{"formula": "amorphous Ga-Zn mixed oxide with a molar Ga-to-Zn ratio of 5:1", "case": "Ga atom (bonded to 5 O; 3.99 Å from the defect) at an O vacancy holding one H (charge -1; as H on metal; the missing O was bonded to 2 Ga and 1 Zn; nearest metals Ga at 1.6 Å, Ga at 1.6 Å, Zn at 2.3 Å, Ga at 2.9 Å and Ga at 3.1 Å)", "xc": "HSE06 on r2SCAN geometries", "remark": "such values missed their lab check; a learned potential made the glass; metals trap two of the electrons", "quadrupole interaction constant C_Q of the ⁷¹Ga nucleus [MHz]": -9.3}
{"formula": "amorphous Ga-Zn mixed oxide with a molar Ga-to-Zn ratio of 2:1", "case": "Ga atom (bonded to 4 O; 4.00 Å from the defect) at an O vacancy (charge 0; the missing O was bonded to 2 Ga and 2 Zn; nearest metals Zn at 2.1 Å, Ga at 2.2 Å, Ga at 2.2 Å, Zn at 2.3 Å and Ga at 3.5 Å)", "xc": "LAK on r2SCAN geometries", "remark": "such values missed their lab check; a learned potential made the glass; the sign means little, as η is near 1", "quadrupole interaction constant C_Q of the ⁷¹Ga nucleus [MHz]": 18.1}
{"formula": "amorphous Ga2O3", "case": "Ga atom (with a share of the trapped electrons; neighbours O at 1.88, 1.89 and 1.95 Å; nearest metal Ga at 2.41 Å; 2.83 Å from the defect) at interstitial H (charge -1; as a hydroxyl; nearest metals Ga at 2.4 Å, Ga at 2.6 Å, Ga at 2.8 Å, Ga at 2.8 Å and Ga at 2.9 Å)", "xc": "r²SCAN", "remark": "such values missed their lab check; a learned potential made the glass; metals trap two of the electrons", "quadrupole interaction constant C_Q of the ⁷¹Ga nucleus [MHz]": 22.1, "η_Q": 0.77}
{"formula": "amorphous In-Ga oxide (In:Ga = 1:5)", "case": "Ga atom (bonded to 5 O; 2.68 Å from the defect) at interstitial H (charge -1; as a hydroxyl; nearest metals Ga at 2.2 Å, Ga at 2.3 Å, Ga at 2.3 Å, Ga at 2.6 Å and Ga at 2.7 Å)", "xc": "r²SCAN", "remark": "such values missed their lab check; a learned potential made the glass; metals trap two of the electrons, and in HSE06 such forms are almost never as stable as charge +1; includes a lasting rearrangement of the glass", "quadrupole interaction constant C_Q of the ⁷¹Ga nucleus [MHz]": -20.5, "η_Q": 0.33}